First-principles data

H3PO4 + Sb(OH)2(OSb(OH)2) → P(O)(OH)2(OSb(OH)2) + Sb(OH)3 (in aqueous solution) (1 M undissociated species in pure water, implicit solvent only) was studied in DLPNO-CCSD(T)/CBS//B3LYP-D4 plus ωB97M-V/SMD solvation (remark: checked against only a few measurements), where its ΔG_rxn at 25 °C equals -24.5 kJ mol⁻¹.
Within ωB97M-V/C-PCM//B3LYP-D4, the reaction Si(OCH3)3(CH2CH2CH3) + H2O → Si(OH)(OCH3)2(CH2CH2CH3) + CH3OH in aqueous solution (1 M undissociated species in pure water, implicit solvent only) (remark: checked against only a few measurements) is found to have a ΔG_rxn at 25 °C of -9.6 kJ mol⁻¹.